Calculated properties

- dried amorphous SiO2 substrate with exposed, strained silicon sites and 1.4 × 10¹⁴ free OH groups per cm², C atom (in C2H6N; bonded to 3 H and N; one of 2 alike) of reacted Mo(NMe2)4 (split into C6H18MoN3 (on O) and C2H6N (on Si)), coverage 0.69 per nm²: PBEsol ΔSCF on r2SCAN+rVV10 geometries (remark: its lab check passed, but had no case like this; one small patch, and a learned potential made the glass; the surface is metastable, as it has a lower form; other products may be lower) core-level C 1s binding energy (from the vacuum level of the adsorbate-free surface, calibrated to one measured line) 290.94 eV